MgAg₂Al (space group Fm3̄m); vdW-DF-C09; cell volume per atom 16.9 A^3/atom